First-principles data

Q: What does r2SCAN+rVV10 give for TaSi2 (tantalum disilicide) [I4/mmm]?
A: The width of the photon-energy interval showing hyperbolic behaviour is 0.00 eV, the CIE 1976 a,b chroma is 3, the L* colour parameter is 74, the colour coordinate a* is 1, the b* value is 3 and the lowest of the three principal plasma energies is 5.04 eV.

Task: estimate the r2SCAN result for Cd4AsSe2Cl [Pmn21].
Answer: ΔE_f -0.67 eV atom⁻¹

Q: What does r2SCAN+rVV10 give for LiPS4 [C2/m]?
A: The magnetic moment per atom is 0.00 μ_B/atom.

Task: estimate the r2SCAN result for Ni3TlSnSe2 [R-3m].
Answer: ΔE_f -0.25 eV atom⁻¹

Q: What does PBEsol with the coupling to phonons give for PtCuBe2 [Fm-3m]?
A: The electronic specific heat coefficient γ is 4.31 mJ/(mol K²).

Q: What does r2SCAN give for hexagonal ditantalum nitride [P-31m]?
A: The density is 15.67 g/cc, the E_hull (compound itself excluded from the hull) is -111 meV atom⁻¹, the cohesion energy is 7.94 eV atom⁻¹ and the DOS at E_F is 0.29 per eV per atom.
Experiment gives Ta2N (P63/mmc) a cohesive energy of 7.98 eV per atom (atomization enthalpy at 298 K, thermochemical cycle). Experiment gives Ta2N (hexagonal) a density of 15.86 g/cm³.

Task: estimate the r2SCAN+rVV10 result for CaMgTe2 [Pmc2_1].
Answer: magnetic moment per atom 0.00 μ_B/atom

Q: What does r2SCAN+rVV10 give for Tl3Ag2SbTe4 [C2/m]?
A: The ΔE_f is -0.22 eV atom⁻¹.